Calculations on trigonal Cd2HgS2Se (P3m1, No. 156) with TPSS yield a calculated min. direct gap of 0.157 eV.

With HSE06@PBE, we obtain for monoclinic Mo4S3Se2Te3 (Pm, No. 6) a calculated min. direct gap of 1.351 eV.

With WC, we obtain for tetragonal In2AlN3 (I-4m2, No. 119) (on the lattice of Ga2AlN3) a calculated min. direct gap of 1.119 eV.

With GGA-PBEsol, we obtain for monoclinic GeSi2O6 (C2, No. 5) (+3.6% biaxial strain in the (010) plane, other dimensions held) a calculated min. direct gap of 4.274 eV.

Calculations on monoclinic Sc2Al3B3N8 (Pm, No. 6) (at 2 GPa) with r²SCAN yield a calculated min. direct gap of 2.576 eV.

Calculations on orthorhombic titanium orthosilicate (Pmc21, No. 26) with PBE0 yield a calculated min. direct gap of 5.995 eV.

Calculations on tetragonal Cs2CdPbBr6 (P4/mmm, No. 123) with HSE06@PBE yield a calculated min. direct gap of 2.672 eV.

With DFT-LDA, we obtain for Al2SeS (P-6m2) (+2.25% biaxial strain in the (0001) plane, other dimensions held) a calculated min. direct gap of 1.716 eV.